Simulation summary

Calculations on rhombohedral Mg₂TiO₃(TeO₃) (#148) with r2SCAN+rVV10 yield a density of 4.30 g/cm³, an energy relative to the most stable decomposition products of 20 meV/atom and a crystal binding energy relative to isolated atoms of 5.42 eV per atom.